First-principles data

ordered Sn0.5Ge0.5 (Pmma, orthorhombic) / r²SCAN / heat of formation: 0.1 eV/atom
Cu4Li22O13 (I4/m, tetragonal) / r²SCAN / heat of formation: -1.7 eV/atom
NiSr4O5 (Pmmm, orthorhombic) / r²SCAN+U / heat of formation: -2.6 eV/atom
MnCs3Cl5 (I4/mcm, tetragonal) / r²SCAN+U / heat of formation: -2.1 eV/atom
ReCN (P-3m1, trigonal) / r²SCAN / heat of formation: 0.1 eV/atom
Ir3Ge7 (Im-3m, cubic) / r²SCAN / heat of formation: -0.2 eV/atom
TiAlN (P3m1, trigonal) / r²SCAN / heat of formation: -1.3 eV/atom
SnMnIr2 (Pmmm, orthorhombic) / r²SCAN / heat of formation: -0.3 eV/atom
VTa2N5 (Cmcm, orthorhombic) / r²SCAN / heat of formation: -1.0 eV/atom
Mn3BaSe4 (Cm, monoclinic) / r²SCAN / heat of formation: -1.3 eV/atom
W2TiCoS6 (Pmmn, orthorhombic) / r²SCAN+rVV10 / heat of formation: -1.0 eV/atom
V4HfO6 (Pnma, orthorhombic) / HSE / heat of formation: -2.8 eV/atom